Calculated properties

regular O atom near the amorphous Al2O3/bixbyite In2O3(001) interface, 0.1 Å into the amorphous Al2O3 from interface 1, total charge +1, reaction: O-H → H on another O, sought towards the channel's middle / r²SCAN (remark: one path at one site in one model; only H's modes are counted, with one too many at the saddle; not checked against measurements) / ZPE correction to the forward barrier (H): -0.066 eV / change in forward barrier height due to zero-point energy, deuterated: -0.047 eV / ΔZPE‡_rev (H): -0.071 eV / zero-point contribution to the barrier of the back reaction with deuterium: -0.050 eV / reaction-energy shift from zero-point motion for ¹H: 0.005 eV / reaction ZPE change, products minus reactants, with D: 0.003 eV
pristine Ru(0001) vs. AlN(0001) (top Al layer capped with 75% NH2 and 25% NH3), initial uptake of tricarbonyl(trimethylenemethane)ruthenium with no inhibitor, precursor pressure of 10 Pa / transition-state theory on rev-vdW-DF2//r²SCAN+rVV10 (no better than guessing on published processes) (remark: this method missed its lab check on sticking probabilities; first steps on ideal surfaces, not a film's selectivity; this approach missed its lab check on selectivity; uptake on AlN may be too low; uptake on Ru(0001) may be too high) / log10 of the uptake rate ratio of Ru(0001) to AlN at 150 °C: 20.4 / log10 of the uptake rate ratio of Ru(0001) to AlN at 250 °C: 17.3 / log10 of the uptake rate ratio of Ru(0001) to AlN at 350 °C: 15.1
β-Si3N4(0001) surface terminated with 6.0 NH2 and 6.0 NH per nm², band of the symmetric N-H stretch of weakly hydrogen-bonded NH2 bonded to Si (3 modes per cell) at the reacting site after the step N-H* + SiMe3(NMe2) → N-SiMe2(NMe2)* + CH4, cell covering 1.5 square nanometres / r²SCAN+rVV10 (remark: the product may have lower forms) / average length of the stretching bonds: 1.012 angstrom / longitudinal Cartesian force constant between the bonded atoms: 41.5 eV/Å² / hydrogen-to-nitrogen distance in the hydrogen bond: 2.27 angstrom
antipolar orthorhombic (Pbca) ZrO2 with Ge on 6.25% of the cation sites and uncompensated vacancies on 1.56% of the O sites, stress-free, one quasi-random Zr30Ge2O63 cell / r²SCAN (remark: not checked against measurements) / calculated energy band gap (counting any defect levels): 3.03 eV
wurtzite-type AlN with magnesium substituted on 25% and titanium on 25% of the cation sites, relaxed lattice parameters and positions (zero stress), one Al24Mg12Ti12N48 SQS, no configurational averaging / r²SCAN+rVV10 / effective CN of Al: 3.9 / mean interatomic distance from Al to its bonded neighbors: 1.897 angstrom / effective CN of Mg: 3.9 / mean interatomic distance from Mg to its bonded neighbors: 2.062 angstrom / effective CN of Ti: 3.8 / mean interatomic distance from Ti to its bonded neighbors: 1.915 angstrom
the gas-phase dissociative ionization e⁻ + hfac → CF3CCHC(O)CF3 + O⁺ + 2 e⁻, parent molecule: the neutral radical of the hexafluoroacetylacetonato ligand / PBE0-D3(BJ)//ωB97X-D3(BJ) (remark: not checked against measurements) / thermodynamic threshold (T = 0 K): 19.17 eV
antipolar Pbca polymorph of Hf0.5Zr0.5O2 co-substituted with aluminum (12.5% of metal sites) and titanium (6.25% of metal sites) and compensated by oxygen vacancies (3.12% of oxygen sites), relaxed lattice parameters and positions (zero stress), one Hf13Zr13Al4Ti2O62 SQS, no configurational averaging / r²SCAN (remark: not checked against measurements) / shortest axis of the pseudocubic unit cell: 5.020 angstrom / intermediate pseudocubic lattice parameter: 5.032 angstrom / longest pseudocubic lattice constant: 5.166 angstrom
N on O's site in amorphous Ga-Zn oxide (Ga:Zn = 5:1), at an O site originally bonded to Ga at 1.84 Å, Ga at 1.92 Å, Ga at 1.96 Å / HSE06 (remark: a learned potential made the glass; not checked against measurements, and a related check on crystals missed; a single hole may be bound too weakly; one site in one model) / trap depth E_c − E_t (+1/0): 1.88 eV / trap depth E_c − E_t (0/-1): 1.32 eV / trap level E_t − E_v (+1/0): 1.75 eV / trap level E_t − E_v (0/-1): 2.31 eV
NHNH* on Ru(10-15) / optB88-vdW//rev-vdW-DF2 (remark: the same calculation in rev-vdW-DF2 missed its lab check on binding energies) / Gibbs free energy change on adsorption (harmonic) at 200 °C and 10 Pa: -1.71 eV / Gibbs free energy change on adsorption (harmonic) at 300 °C and 10 Pa: -1.44 eV / Gibbs free energy change on adsorption (harmonic) at 400 °C and 10 Pa: -1.17 eV
MoO on the (110) surface of molybdenum precovered with 10.7 oxygen atoms per nm², 1.12 nm² of surface per periodic cell / optB88-vdW//rev-vdW-DF2 (remark: the same calculation in rev-vdW-DF2 missed its lab check on clean surfaces; the layer rearranges into a higher form than its reference, and a lower one may exist; an adsorbed state may be short-lived; the layer has a lower arrangement that the search missed) / reaction energy of formation from solid molybdenum, gaseous H2O and gaseous H2: 0.64 eV / ΔE_ads relative to the clean surface (positive = weaker adsorption): 1.04 eV
Al (space group Fm-3m), W on Al's site at the intrinsic stacking fault on (111) / RPBE on rescaled r²SCAN geometries (VASP) (remark: not checked against measurements; a relaxation didn't converge; the reference site may not be converged) / segregation energy at the site closest to the fault plane (negative = bound): 0.026 eV / E_seg at the most stable site near the fault, negative for binding: -0.067 eV
the reaction TiBr3* → TiBr2* + Br* on Si-terminated C54-TiSi2(111) / harmonic transition-state theory on rev-vdW-DF2 (remark: this method missed its lab check on barriers) / log10 k_fwd (s⁻¹) at 200 °C: 10.8 / log10 k_fwd (s⁻¹) at 300 °C: 11.0 / log10 k_fwd (s⁻¹) at 400 °C: 11.2 / log10 of the reverse rate constant in s⁻¹ at 300 °C, per site at unit coverages: 10.7
adsorbed AlCl3 on rutile TiO2(110) after fluorination to 5.2 terminal plus 5.2 bridging F per nm², associative (non-dissociative) adsorption at 0.87 nm⁻² / r²SCAN+rVV10 (remark: not checked against measurements; the gap nearly closes, so it's sensitive to the cell and method; depends on the slab's thickness; counts from the monomer, though the vapour can be largely dimers; the surface is metastable, as it has a lower form) / energy of adsorption, negative when adsorption is favorable: -1.13 eV
bare Ru(0001) versus 4H-SiC(0001), with one H on each top Si atom, initial uptake of bis(ethylcyclopentadienyl)ruthenium after the inhibitor (dimethylamino)trimethylsilane (100 Pa; a layer with a one-molecule gap in each cell wherever it stays), precursor pressure of 10 Pa / transition-state theory on rev-vdW-DF2//r²SCAN+rVV10 (no better than guessing on published processes) (remark: this method missed its lab check on sticking probabilities; first steps on ideal surfaces, not a film's selectivity; this approach missed its lab check on selectivity; uptake on H-terminated SiC is rough; uptake on Ru(0001) may be too high) / log10 of the uptake rate on Ru(0001) over that on H-terminated SiC (150 °C): 37.3 / log10 of the uptake rate on Ru(0001) over that on H-terminated SiC (250 °C): 31.0 / log10 of the uptake rate on Ru(0001) over that on H-terminated SiC (350 °C): 26.7
[Ir(OH)4(H2O)2]⁻(aq), geometry: octahedral, multiplicity: 1 / ωB97M-V/SMD//B3LYP-D4 with no outer waters / net atomic charge of iridium from intrinsic atomic orbitals: 1.29 e / mean q_IAO per OH ligand: -0.65 e / mean net charge per inner-sphere water molecule in the intrinsic atomic orbital basis: 0.16 e / max q_IAO(H): 0.432 e
Li + Ti system (two neutral atoms in free space), putative electronic ground state / scalar-relativistic r²SCAN / splitting between the two lowest-energy electron configurations found (R = 1.4 Å): 0.28 eV / splitting between the two lowest-energy electron configurations found (R = 1.5 Å): 0.14 eV / splitting between the two lowest-energy electron configurations found (R = 1.6 Å): 0.07 eV / splitting between the two lowest-energy electron configurations found (R = 1.8 Å): 0.15 eV / splitting between the two lowest-energy electron configurations found (R = 2 Å): 0.29 eV / splitting between the two lowest-energy electron configurations found (R = 2.2 Å): 0.15 eV